PBE0-D3(BJ)/SMD//B3LYP-D4 predicts that the aqueous cleavage of the Si-O bond of SiF3-OPO(OH)2 (a cluster model of phosphosilicate glass) by F⁻ (3 additional explicit water molecules, 1 M etchant, associative mechanism) (remark: this method missed its lab check) has a Gibbs energy of the fourth transition state relative to the separated reactants (Si-O breaks and 2 H transfers, 25 °C) of -54.1 kJ/mol and a relative Gibbs energy of the post-reaction complex (25 °C, separated reactants as zero) of -83.9 kJ/mol.
PBE0-D3(BJ)/SMD//B3LYP-D4 predicts that Si–N bond cleavage by F⁻ in the silicon nitride cluster model SiF3-N(SiH3)2 in aqueous solution (3 additional explicit water molecules, 1 M etchant, associative mechanism) (remark: this method missed its lab check) has a Gibbs free energy of the fourth transition state (Si-N bond cleavage) relative to the separated reactants at 25 °C of -19.5 kJ/mol and a relative Gibbs energy of the post-reaction complex (25 °C, separated reactants as zero) of -49.5 kJ/mol.
ωB97M-V/SMD//B3LYP-D4 predicts that Si–N bond cleavage in the silicon nitride cluster model Si(NH2)2F-NHSiH3 by HF with H3PO4 in aqueous solution (3 additional explicit water molecules, 1 M preassociated etchant, associative pathway) (remark: this method missed its lab check) has a Gibbs free energy change at 25 °C from the separated reactants to transition state 4 (in which 2 H transfers occur) of -72.2 kJ/mol, a free energy of the adduct INT4 relative to the isolated reactants at 25 °C of -118.2 kJ/mol, a ΔG(TS5, Si-N breaking) at 25 °C relative to separated reactants of -80.1 kJ/mol and a relative Gibbs energy of the post-reaction complex (25 °C, separated reactants as zero) of -97.9 kJ/mol.
ωB97M-V/SMD//B3LYP-D4 predicts that aqueous-phase scission of the silicon–oxygen bond in SiF3-OSi(OH)2F (a molecular model for SiO2) by HF (3 additional explicit water molecules, 1 M etchant, associative mechanism) (remark: this method missed its lab check) has a Gibbs free energy of the fourth transition state (Si-O bond cleavage) relative to the separated reactants at 25 °C of 12.5 kJ/mol and a relative Gibbs energy of the post-reaction complex (25 °C, separated reactants as zero) of 4.5 kJ/mol.
ωB97M-V/SMD//B3LYP-D4 predicts that the aqueous cleavage of the Si-N bond of Si(OH)3-NHSiH3 (a cluster model of silicon nitride) by F⁻ (3 further explicit waters, etchant at 1 mol/L, associative path) (remark: this method missed its lab check) has a Gibbs free energy of the fourth transition state (Si-N bond cleavage) relative to the separated reactants at 25 °C of 46.7 kJ/mol and a relative Gibbs energy of the post-reaction complex (25 °C, separated reactants as zero) of -2.2 kJ/mol.
r²SCAN-D4/SMD//B3LYP-D4 gives the aqueous cleavage of the Hf-O bond of Hf(OH)3-OTi(OH)3 (a cluster model of doped or mixed HfO2) by HF2⁻ (explicit solvation by 3 further H2O, 1 mol dm⁻³ etchant, mechanism in which the metal first coordinates the new ligand) (remark: this method missed its lab check; includes the metal's uptake of water; the metal may hold too few waters; forms with a further bridge, which can be much lower, were left out) a Gibbs free energy of the fourth transition state (Hf-O bond cleavage) relative to the separated reactants at 25 °C of -61.0 kJ/mol and a relative Gibbs energy of the post-reaction complex (25 °C, separated reactants as zero) of -90.9 kJ/mol.
LC-ωPBE-D3(BJ)/SMD//B3LYP-D4 predicts that the rupture of the Si–N linkage upon OH⁻ attack on Si(OH)2F–NHSiH3 (a molecular model of silicon nitride) in aqueous media (3 additional explicit water molecules, 1 M etchant, associative mechanism) (remark: this method missed its lab check) has a Gibbs free energy of the fourth transition state (Si-N bond cleavage) relative to the separated reactants at 25 °C of 4.7 kJ/mol and a relative Gibbs energy of the post-reaction complex (25 °C, separated reactants as zero) of -43.8 kJ/mol.
LC-ωPBE-D3(BJ)/SMD//B3LYP-D4 predicts that aqueous-phase scission of the silicon–oxygen bond in SiF3-OSi(OSiH3)3 (a molecular model for SiO2) by the F⁻ ion (3 additional explicit water molecules, 1 M etchant, associative mechanism) (remark: this method missed its lab check) has a Gibbs free energy of the fourth transition state (Si-O bond cleavage) relative to the separated reactants at 25 °C of 1.8 kJ/mol and a relative Gibbs energy of the post-reaction complex (25 °C, separated reactants as zero) of -25.3 kJ/mol.